Calculated properties

- AlCl₃ adsorbed on hydroxylated monoclinic ZrO₂(001) with 7.5 × 10¹⁴ bridging OH per cm², molecularly adsorbed at 0.93 per nm²: rev-vdW-DF2//r2SCAN+rVV10 (remark: not checked against measurements; counts from the monomer, though the vapour can be largely dimers) adsorption energy (negative if bound) -2.41 eV
- isobutane adsorbed on hydroxylated α-Al2O3(0001), with 15.3 bridging OH per nm², molecularly adsorbed at 0.73 per nm²: r2SCAN+rVV10 (remark: not checked against measurements) adsorption energy (negative if bound) -0.37 eV
- H₂S adsorbed on an α-cristobalite SiO₂(101) slab carrying 4.9 NH₂ per nm², molecularly adsorbed at 0.61 per nm²: HSE06-D3//r2SCAN+rVV10 (remark: not checked against measurements; the surface is metastable, as it has a lower form) adsorption energy (negative if bound) -0.49 eV
- MoF₆ bound to hydroxylated monoclinic HfO₂(1̄11), areal OH densities: terminal 2.3/nm², bridging 2.3/nm², molecularly adsorbed at 0.76 per nm²: RPA@PBEsol//r2SCAN+rVV10 (remark: not checked against measurements; partly dissociated, with a bond stretched by over 18%) adsorption energy (negative if bound) -2.47 eV
- acetone adsorbed on bare Ru(0001), molecularly adsorbed at 0.99 per nm²: vdW-DF2 (remark: the same calculation in r2SCAN+rVV10 missed its lab check) adsorption energy (negative if bound) -0.38 eV
- CO₂ on unpassivated NiSi(010) in Pnma notation (short axis = b), molecularly adsorbed at 0.89 per nm²: r2SCAN+rVV10 (remark: not checked against measurements; the thin slab distorts; the surface is metastable, as it has a lower form) adsorption energy (negative if bound) -1.32 eV
- HCHO adsorbate on Ni(111): RPBE//rev-vdW-DF2 (remark: the same calculation in rev-vdW-DF2 missed its lab check) adsorption energy (negative if bound) -0.23 eV, formation energy (against CH4(g), H2O(g) and H2(g)) 2.14 eV
- HfCp(NMe2)3 adsorbed on bare Si0.5Ge0.5(100), with buckled dimers (p(2×2)), coverage 0.82 per nm², intact: ωB97M-V//r2SCAN+rVV10 (remark: the same calculation in r2SCAN+rVV10 missed its lab check; partly dissociated, with a bond stretched by over 18%; one random arrangement of the alloy; at best metastable, as a reacted form is lower in r2SCAN+rVV10) adsorption energy (negative if bound) -2.55 eV